DFT results

| crystal | symmetry | functional | result |
|---|---|---|---|
| Sc6Te3Se2S | C2/m | r²SCAN | occupation n_3d per Sc atom 2.0; occupied Sc 3d band centre relative to E$_F$ -2.74 eV; occupation n_5s per Te atom 1.7; occupied Te 5s band centre relative to E$_F$ -12.40 eV; occupation n_5p per Te atom 4.7; occupied Te 5p band centre relative to E$_F$ -3.98 eV |
| CaGeN$_2$ | Pna2$_1$ | r²SCAN | occupation n_4s per Ge atom 1.0; occupied Ge 4s band centre relative to the VBM -10.11 eV; occupation n_4p per Ge atom 1.3; occupied Ge 4p band centre relative to the VBM -3.58 eV; occupation n_2p per N atom 4.5; occupied N 2p band centre relative to the VBM -1.84 eV |
| Li$_3$AmAs$_2$ | P$\bar{3}$m1 | r²SCAN | occupation n_6d per Am atom 2.1; occupation n_5f per Am atom 6.6; occupied Am 5f band centre relative to E$_F$ -0.59 eV; occupation n_4s per As atom 1.5; occupied As 4s band centre relative to E$_F$ -10.04 eV; occupation n_4p per As atom 4.2 |
| Cu2Ti3Nb(PO4)6 | R3 | r2SCAN+U | occupation n_3p per P atom 1.0; occupied P 3p band centre relative to the VBM -8.05 eV; occupation n_2p per O atom 5.0; occupied O 2p band centre relative to the VBM -5.82 eV |
| MnTe2O5 | Pbcn | r2SCAN+U | occupation n_3d per Mn atom 5.1; occupied Mn 3d band centre relative to the VBM -2.37 eV; occupation n_5s per Te atom 1.4; occupied Te 5s band centre relative to the VBM -9.19 eV; occupation n_5p per Te atom 1.9; occupied Te 5p band centre relative to the VBM -5.39 eV |
| AgSeS | R3m | r²SCAN | occupation n_4d per Ag atom 9.7; occupied Ag 4d band centre relative to E$_F$ -4.21 eV; occupation n_4p per Se atom 4.3; occupied Se 4p band centre relative to E$_F$ -3.55 eV; occupation n_3p per S atom 4.5; occupied S 3p band centre relative to E$_F$ -3.87 eV |
| CdAs$_2$ | I4$_1$22 | r2SCAN+rVV10 | occupation n_4d per Cd atom 10; occupied Cd 4d band centre relative to the VBM -8.56 eV; occupation n_4s per As atom 1.8; occupied As 4s band centre relative to the VBM -10.50 eV; occupation n_4p per As atom 3.7; occupied As 4p band centre relative to the VBM -2.78 eV |
| LiTl$_5$Br$_6$ | C2/m | r2SCAN+rVV10 | occupation n_6s per Tl atom 1.9; occupied Tl 6s band centre relative to the VBM -3.70 eV; occupation n_6p per Tl atom 0.8; occupation n_4p per Br atom 5.4; occupied Br 4p band centre relative to the VBM -1.80 eV |